Relaxed structures from a DFT study of a vacancy of Si next to interstitial Li in Si (Fd-3m)

They can include metastable forms, forms that only their symmetry keeps from distorting, and reference structures, such as a clean host or a free molecule. Many lattices were held, and may come from another functional. Learned potentials proposed many of the starting structures, and made any amorphous part.

A supercell with the defect (1 Li and 215 Si atoms, charge +1, net moment 2 μB), relaxed in HSE06:
216
Lattice="16.3327 0 0 0 0 16.3327 0 -16.3327 0" pbc="T T T"
Si 6.03 -4.671 0.475
Si 0.68 -15.652 0.674
Si 6.126 -15.653 0.676
Si 11.573 -15.65 0.678
Si 3.401 -12.938 0.678
Si 8.846 -12.934 0.681
Si 14.282 -12.922 0.679
Si 0.677 -10.214 0.679
Si 6.12 -10.227 0.678
Si 11.546 -10.185 0.687
Si 3.39 -7.491 0.676
Si 14.294 -7.487 0.681
Si 8.807 -7.434 0.721
Si 0.679 -4.766 0.676
Si 11.592 -4.758 0.675
Si 3.403 -2.043 0.664
Si 8.852 -2.032 0.675
Si 14.299 -2.04 0.677
Si 4.764 -14.296 2.039
Si 10.211 -14.292 2.04
Si 15.648 -14.289 2.039
Si 2.023 -11.593 2.035
Si 7.484 -11.578 2.043
Si 12.917 -11.557 2.047
Si 4.715 -8.904 2.019
Si 15.652 -8.852 2.04
Si 2.034 -6.132 2.036
Si 12.938 -6.124 2.043
Si 4.775 -3.417 2.032
Si 10.263 -3.362 2.017
Si 15.656 -3.404 2.039
Si 2.043 -0.683 2.039
Si 7.492 -0.677 2.035
Si 12.951 -0.665 2.034
Si 10.169 -8.807 2.069
Li 7.095 -5.772 2.433
Si 3.409 -15.662 3.398
Si 8.851 -15.653 3.401
Si 14.303 -15.649 3.405
Si 0.676 -12.946 3.406
Si 6.125 -12.94 3.403
Si 11.572 -12.936 3.403
Si 3.371 -10.247 3.409
Si 8.85 -10.227 3.407
Si 14.296 -10.215 3.404
Si 0.678 -7.492 3.402
Si 11.59 -7.492 3.409
Si 3.407 -4.78 3.388
Si 14.299 -4.765 3.402
Si 6.141 -2.053 3.386
Si 0.688 -2.048 3.398
Si 11.604 -2.015 3.407
Si 5.998 -7.705 3.529
Si 9.052 -4.671 3.497
Si 2.046 -14.303 4.761
Si 7.489 -14.296 4.763
Si 12.935 -14.295 4.764
Si 4.764 -11.581 4.764
Si 10.216 -11.579 4.768
Si 15.654 -11.578 4.764
Si 2.037 -8.856 4.761
Si 7.508 -8.904 4.812
Si 12.942 -8.858 4.769
Si 4.76 -6.132 4.767
Si 10.263 -6.15 4.808
Si 15.655 -6.129 4.764
Si 2.051 -3.411 4.756
Si 7.496 -3.417 4.752
Si 12.941 -3.404 4.763
Si 4.772 -0.695 4.755
Si 10.214 -0.68 4.759
Si 15.661 -0.685 4.761
Si 0.685 -15.658 6.124
Si 6.129 -15.662 6.118
Si 11.574 -15.654 6.126
Si 3.403 -12.942 6.124
Si 8.849 -12.938 6.126
Si 14.292 -12.934 6.128
Si 0.679 -10.216 6.128
Si 11.573 -10.213 6.126
Si 3.393 -7.505 6.135
Si 8.851 -7.491 6.137
Si 14.298 -7.491 6.127
Si 0.687 -4.769 6.12
Si 6.14 -4.78 6.12
Si 3.41 -2.051 6.117
Si 8.863 -2.044 6.125
Si 14.301 -2.043 6.124
Si 6.119 -10.247 6.156
Si 11.605 -4.76 6.153
Si 4.766 -14.303 7.482
Si 10.213 -14.293 7.487
Si 15.655 -14.296 7.485
Si 2.043 -11.577 7.484
Si 7.492 -11.593 7.505
Si 12.932 -11.573 7.49
Si 4.766 -8.856 7.491
Si 10.214 -8.855 7.492
Si 15.653 -8.854 7.489
Si 2.036 -6.128 7.492
Si 7.491 -6.133 7.493
Si 12.951 -6.134 7.503
Si 4.771 -3.411 7.476
Si 10.215 -3.408 7.488
Si 15.66 -3.407 7.482
Si 2.047 -0.687 7.48
Si 7.488 -0.683 7.485
Si 12.935 -0.684 7.483
Si 3.403 -15.658 8.842
Si 8.853 -15.652 8.847
Si 14.293 -15.654 8.846
Si 0.68 -12.934 8.847
Si 3.4 -10.216 8.848
Si 6.125 -7.492 8.849
Si 3.408 -4.769 8.84
Si 8.851 -4.766 8.848
Si 0.685 -2.044 8.842
Si 6.129 -2.048 8.84
Si 11.574 -2.04 8.847
Si 6.121 -12.945 8.851
Si 11.569 -12.93 8.851
Si 8.849 -10.214 8.851
Si 14.289 -10.21 8.851
Si 0.675 -7.495 8.852
Si 11.573 -7.489 8.85
Si 14.303 -4.762 8.851
Si 2.042 -14.296 10.205
Si 7.489 -14.289 10.212
Si 12.931 -14.292 10.208
Si 4.763 -11.578 10.206
Si 10.209 -11.568 10.215
Si 15.651 -11.572 10.209
Si 2.039 -8.854 10.207
Si 7.487 -8.852 10.208
Si 12.927 -8.849 10.215
Si 4.764 -6.129 10.205
Si 10.211 -6.127 10.208
Si 15.647 -6.128 10.213
Si 2.045 -3.406 10.2
Si 7.489 -3.404 10.204
Si 12.936 -3.403 10.205
Si 4.766 -0.685 10.199
Si 10.213 -0.679 10.206
Si 15.655 -0.683 10.205
Si 0.681 -15.654 11.567
Si 6.122 -15.649 11.557
Si 11.57 -15.649 11.57
Si 3.4 -12.934 11.568
Si 8.848 -12.922 11.578
Si 14.29 -12.93 11.57
Si 0.676 -10.21 11.571
Si 6.123 -10.215 11.564
Si 11.565 -10.206 11.578
Si 3.4 -7.491 11.562
Si 8.846 -7.487 11.565
Si 14.282 -7.489 11.578
Si 0.677 -4.762 11.557
Si 6.125 -4.765 11.561
Si 11.573 -4.763 11.563
Si 3.403 -2.043 11.559
Si 8.85 -2.04 11.561
Si 14.293 -2.04 11.567
Si 4.764 -14.295 12.925
Si 10.209 -14.285 12.933
Si 15.652 -14.292 12.929
Si 2.037 -11.573 12.928
Si 7.48 -11.557 12.943
Si 12.926 -11.567 12.934
Si 4.758 -8.858 12.918
Si 10.199 -8.839 12.941
Si 15.645 -8.849 12.933
Si 2.025 -6.134 12.909
Si 7.485 -6.124 12.922
Si 12.919 -6.119 12.941
Si 4.765 -3.404 12.919
Si 10.218 -3.397 12.917
Si 15.655 -3.403 12.924
Si 2.044 -0.684 12.925
Si 7.494 -0.665 12.909
Si 12.933 -0.677 12.928
Si 3.401 -15.654 14.286
Si 8.849 -15.65 14.287
Si 14.29 -15.649 14.29
Si 0.676 -12.93 14.291
Si 6.124 -12.936 14.288
Si 11.565 -12.921 14.296
Si 3.401 -10.213 14.287
Si 8.84 -10.185 14.314
Si 14.282 -10.206 14.295
Si 0.677 -7.489 14.287
Si 6.119 -7.492 14.27
Si 11.55 -7.481 14.31
Si 3.374 -4.76 14.255
Si 8.853 -4.758 14.268
Si 14.297 -4.763 14.286
Si 0.68 -2.04 14.286
Si 6.121 -2.015 14.256
Si 11.574 -2.041 14.287
Si 2.04 -14.293 15.647
Si 7.487 -14.292 15.649
Si 4.759 -11.579 15.644
Si 2.036 -8.855 15.646
Si 4.719 -6.15 15.597
Si 15.652 -6.127 15.649
Si 2.039 -3.408 15.645
Si 7.51 -3.362 15.597
Si 12.943 -3.397 15.642
Si 4.768 -0.68 15.646
Si 10.215 -0.677 15.645
Si 15.654 -0.679 15.647
Si 12.927 -14.285 15.651
Si 10.198 -11.557 15.662
Si 15.645 -11.568 15.651
Si 7.458 -8.807 15.691
Si 12.919 -8.839 15.661
Si 10.176 -6.095 15.684

A supercell with the defect (1 Li and 215 Si atoms, charge +1), relaxed in HSE06:
216
Lattice="16.3327 0 0 0 0 16.3327 0 -16.3327 0" pbc="T T T"
Si 11.568 -15.652 0.68
Si 0.682 -15.65 0.685
Si 6.134 -15.646 0.686
Si 3.405 -12.923 0.681
Si 8.848 -12.928 0.679
Si 14.291 -12.929 0.679
Si 0.683 -10.204 0.679
Si 6.125 -10.206 0.682
Si 11.568 -10.208 0.679
Si 3.401 -7.484 0.683
Si 8.845 -7.486 0.683
Si 14.285 -7.497 0.688
Si 0.679 -4.766 0.685
Si 6.121 -4.764 0.685
Si 11.564 -4.769 0.686
Si 3.404 -2.041 0.685
Si 8.834 -2.046 0.694
Si 14.288 -2.044 0.687
Si 4.768 -14.286 2.039
Si 10.209 -14.288 2.039
Si 15.653 -14.287 2.04
Si 2.044 -11.561 2.039
Si 7.487 -11.567 2.041
Si 12.93 -11.566 2.04
Si 4.763 -8.844 2.043
Si 10.207 -8.847 2.042
Si 15.652 -8.845 2.047
Si 2.041 -6.123 2.047
Si 7.484 -6.124 2.044
Si 12.927 -6.131 2.043
Si 4.761 -3.402 2.048
Si 10.203 -3.406 2.044
Si 15.651 -3.404 2.043
Si 2.044 -0.678 2.042
Si 7.479 -0.68 2.049
Si 12.927 -0.68 2.042
Si 3.407 -15.647 3.396
Si 8.841 -15.646 3.394
Si 14.29 -15.649 3.396
Si 0.682 -12.921 3.395
Si 6.125 -12.924 3.402
Si 11.568 -12.926 3.399
Si 3.402 -10.2 3.405
Si 8.846 -10.206 3.403
Si 14.287 -10.202 3.399
Si 0.68 -7.478 3.411
Si 6.123 -7.483 3.405
Si 11.565 -7.487 3.406
Si 3.399 -4.761 3.408
Si 8.843 -4.764 3.407
Si 14.288 -4.767 3.399
Si 0.68 -2.039 3.399
Si 6.121 -2.041 3.407
Si 11.564 -2.042 3.398
Si 2.051 -14.278 4.749
Si 10.191 -0.685 4.747
Si 7.489 -14.286 4.76
Si 12.93 -14.289 4.757
Si 4.765 -11.561 4.763
Si 10.21 -11.566 4.763
Si 15.658 -11.555 4.751
Si 2.041 -8.839 4.768
Si 7.485 -8.844 4.764
Si 12.93 -8.845 4.765
Si 4.76 -6.121 4.768
Si 10.204 -6.125 4.766
Si 15.646 -6.113 4.774
Si 2.037 -3.392 4.769
Si 7.48 -3.402 4.766
Si 12.923 -3.409 4.754
Si 4.766 -0.67 4.761
Si 15.651 -0.676 4.755
Si 0.69 -15.642 6.097
Si 6.131 -15.647 6.12
Si 11.54 -15.644 6.094
Si 3.406 -12.924 6.122
Si 8.846 -12.924 6.122
Si 14.287 -12.91 6.101
Si 0.681 -10.203 6.125
Si 6.123 -10.2 6.125
Si 11.569 -10.207 6.125
Si 3.398 -7.475 6.13
Si 8.844 -7.484 6.127
Si 14.29 -7.484 6.127
Si 6.119 -4.761 6.128
Si 11.567 -4.763 6.125
Si 0.677 -4.741 6.139
Si 3.41 -2.036 6.118
Si 8.842 -2.041 6.123
Si 14.285 -2.041 6.103
Si 15.677 -14.265 7.446
Si 12.888 -0.7 7.438
Si 4.778 -14.279 7.477
Si 10.204 -14.293 7.483
Si 2.045 -11.564 7.482
Si 7.488 -11.561 7.483
Si 12.935 -11.57 7.486
Si 4.759 -8.839 7.487
Si 10.209 -8.844 7.486
Si 15.652 -8.844 7.486
Si 2.032 -6.11 7.495
Si 7.48 -6.123 7.487
Si 12.929 -6.123 7.485
Si 4.758 -3.392 7.491
Si 10.2 -3.407 7.482
Si 15.632 -3.361 7.511
Si 7.485 -0.678 7.484
Si 2.055 -0.647 7.472
Si 14.203 -15.576 8.673
Si 3.43 -15.642 8.838
Si 8.843 -15.65 8.845
Si 0.683 -12.921 8.845
Si 6.132 -12.921 8.845
Si 11.572 -12.936 8.838
Si 3.403 -10.203 8.847
Si 8.849 -10.204 8.844
Si 14.292 -10.205 8.846
Si 0.678 -7.483 8.849
Si 6.116 -7.478 8.847
Si 11.569 -7.485 8.849
Si 8.842 -4.766 8.848
Si 0.712 -1.996 8.813
Si 6.128 -2.039 8.848
Si 11.551 -2.039 8.845
Si 14.293 -4.765 8.85
Si 3.387 -4.74 8.85
Si 2.082 -14.264 10.184
Si 7.487 -14.287 10.207
Si 12.943 -14.312 10.211
Si 4.777 -11.554 10.202
Si 10.21 -11.571 10.21
Si 15.656 -11.564 10.205
Si 2.041 -8.844 10.208
Si 7.481 -8.845 10.208
Si 12.93 -8.847 10.208
Si 4.753 -6.113 10.214
Si 10.188 -6.143 10.206
Si 15.649 -6.126 10.211
Si 2.015 -3.359 10.227
Si 7.484 -3.404 10.209
Si 12.881 -3.443 10.189
Si 4.773 -0.675 10.209
Si 10.195 -0.683 10.208
Li 15.403 -0.573 10.466
Si 11.561 -15.66 11.564
Si 6.131 -15.649 11.57
Si 3.427 -12.909 11.573
Si 8.848 -12.929 11.569
Si 14.303 -12.937 11.558
Si 0.681 -10.205 11.568
Si 6.128 -10.202 11.573
Si 11.573 -10.212 11.568
Si 3.4 -7.484 11.57
Si 8.839 -7.497 11.575
Si 14.289 -7.488 11.571
Si 0.677 -4.764 11.567
Si 6.128 -4.766 11.572
Si 11.536 -4.791 11.578
Si 3.423 -2.041 11.575
Si 8.84 -2.044 11.572
Si 0.857 -15.571 11.662
Si 14.089 -2.249 11.77
Si 4.77 -14.289 12.93
Si 10.208 -14.29 12.93
Si 15.649 -14.309 12.919
Si 2.042 -11.569 12.925
Si 7.488 -11.566 12.93
Si 12.935 -11.577 12.925
Si 10.21 -8.853 12.93
Si 4.762 -8.845 12.93
Si 15.652 -8.847 12.93
Si 2.042 -6.122 12.931
Si 7.484 -6.131 12.933
Si 12.928 -6.128 12.932
Si 4.773 -3.409 12.937
Si 10.198 -3.405 12.934
Si 7.486 -0.68 12.933
Si 15.671 -3.443 12.979
Si 2.09 -0.7 12.973
Si 12.882 -0.672 12.978
Si 8.847 -15.652 14.292
Si 14.296 -15.66 14.299
Si 3.434 -15.644 14.32
Si 0.69 -12.934 14.29
Si 6.129 -12.926 14.292
Si 11.572 -12.932 14.288
Si 3.402 -10.207 14.291
Si 8.848 -10.208 14.293
Si 14.293 -10.212 14.287
Si 0.679 -7.485 14.291
Si 6.122 -7.487 14.295
Si 11.568 -7.49 14.293
Si 3.402 -4.763 14.293
Si 8.841 -4.769 14.296
Si 14.282 -4.791 14.324
Si 11.533 -2.052 14.327
Si 0.682 -2.039 14.309
Si 6.129 -2.042 14.296
Si 2.045 -14.292 15.656
Si 7.488 -14.288 15.651
Si 12.93 -14.29 15.652
Si 4.764 -11.566 15.65
Si 10.209 -11.57 15.651
Si 15.651 -11.57 15.651
Si 12.93 -8.853 15.65
Si 2.042 -8.844 15.651
Si 7.485 -8.847 15.653
Si 4.762 -6.125 15.656
Si 10.207 -6.128 15.653
Si 15.654 -6.143 15.672
Si 2.045 -3.407 15.66
Si 7.484 -3.406 15.657
Si 12.926 -3.405 15.662
Si 4.781 -0.685 15.67
Si 10.186 -0.678 15.675
Si 15.652 -0.683 15.665
